Compound & Symmetry & Case & Theory & Volume per atom [Å³/atom] \\
\hline
LaTi2Si2N & I4/mmm & - & DFT (LDA) & 16.6 \\
Hf2ZrGa3 & Cmmm & +2.25% biaxial strain in the (001) plane & DFT-PBEsol & 18.3 \\
Ag3PSe4 & P-43m & - & MS2 & 24.9 \\
Zr4AgZn3 & P4/mmm & - & r²SCAN+SOC & 18.8 \\
ordered CaAl1.5Ga0.5Te4 & Pm & - & DFT (r2SCAN) & 32.1 \\
Ir7Al & Fm-3m & - & optB86b-vdW & 14.3 \\
AcGaF6 & R-3m & at 12 GPa & PET-MAD-S 1.6+D3(BJ) (machine-learned potential) & 11.5 \\
Sc2Ga2AlAs5 & I-4m2 & - & DFT-PBEsol & 24.7 \\
La2Te2S & R-3m & - & r²SCAN+D3(BJ) & 35.5 \\
ordered Sn0.5Ge0.5Te1.25Se0.75 & P1 & - & PET-MAD-S 1.6 (machine-learned potential) & 33.9 \\
NiCu2Zn3 & P4/mmm & - & hybrid DFT (HSE06) & 12.7 \\
Cu3TaS2Te2 & Cmm2 & at 2 GPa & DFT-PBEsol & 21.6 \\